Calculated properties

Task: estimate the r2SCAN+U result for Li2CrO3 [Fddd].
Answer: magnetic moment 0.00 μB/atom

Q: What does HSE06+D3 give for S1 Si2 [P6_3/mmc, hexagonal]?
A: The magnetic moment is 0.00 μB/atom.

Task: estimate the r2SCAN+U result for Co3 Mn7 O11 [P2_1, monoclinic].
Answer: magnetic moment 0.00 μB/atom

Q: What does r²SCAN give for Cl3 Lu1 [R-3c, rhombohedral]?
A: The magnetic moment is 0.00 μB/atom.